Computed values

bare W(110), reaction Mo(C6H6)2 → C12H11Mo* + H* (by C-H scission) at a full inhibitor layer of aniline (bound by aniline → C6H6N* + ½ H2; 2.7 per nm²), less one molecule per cell,, 1.48 nm² cell | optB88-vdW//r²SCAN+rVV10 (remark: not checked against measurements; a spectator ligand has slipped on or left its metal; a structure isn't fully relaxed; an unconfirmed saddle; other bonds change too) | energy of the transition state with respect to the separated reactants -1.31 eV | change in transition-state energy on inhibition, inhibited minus uninhibited, most favourable site on each surface 1.55 eV
amorphous TiO2 with 4.1 OH/nm² after O-H* + Ru(dmpd)2 → O-Ru(dmpd)* + Hdmpd, reaction Ru(dmpd)* + H2 → RuH(dmpd)* + H* (with that H on an atom that held the fragment), 1.46 nm² periodic slab, gas held at 10 Pa | transition-state theory on optB88-vdW//r²SCAN+rVV10 (remark: not checked against measurements; one patch of a glass that a learned potential made; the precursor's own reaction is doubtful; the product can fall back, so it assumes a further step that takes 1 s) | log₁₀ of the net reaction rate per surface site (s⁻¹) at 150 °C, side reactions ignored -6.0 | log₁₀ of the net reaction rate per surface site (s⁻¹) at 250 °C, side reactions ignored -6.9 | log₁₀ of the net reaction rate per surface site (s⁻¹) at 350 °C, side reactions ignored -7.5 | log₁₀ of the net reaction rate per surface site (s⁻¹) at 450 °C, side reactions ignored -7.9
Si0.5Ge0.5(100) with Si–Ge dimers each carrying OH on the Si and H on the Ge, the OH alternating sides along the row, reaction MoO2Cl2 → MoOCl2(H)* + O* (in which the surface's Si-Ge bond parts, with what it took from the surface in brackets) at a full inhibitor layer of (dimethylamino)trimethylsilane (bound by SiMe3(NMe2) + H* → SiC3H9* + C2H7N; 3.3 per nm²), less one molecule per cell,, slab cell with a surface area of 1.22 nm² | rev-vdW-DF2//r²SCAN+rVV10 (remark: not checked against measurements; a structure isn't fully relaxed; from a constrained structure, not a true saddle; one random arrangement of the alloy) | energy of the transition state with respect to the separated reactants 0.67 eV | barrier height measured from the adsorbed state 1.32 eV | change in transition-state energy on inhibition, inhibited minus uninhibited, most favourable site on each surface 0.66 eV
clean (0001) facet of Ru, reaction CoCp2 → Co(C5H5)* + C5H5* (CoCp2 = bis(cyclopentadienyl)cobalt) at a full inhibitor layer of bis(dimethylamino)dimethylsilane (bound by SiMe2(NMe2)2 → SiC6H17N2* + ½ H2; 1.9 per nm²), 1.57 nm² periodic slab, gas held at 10 Pa | transition-state theory on optB88-vdW//r²SCAN+rVV10 (remark: not checked against measurements; from a constrained structure, not a true saddle; the inhibitors move aside, over an unknown barrier; with estimated vibrations) | decadic logarithm of the rate coefficient in s⁻¹ for reaction out of the adsorbed state at 250 °C 0.1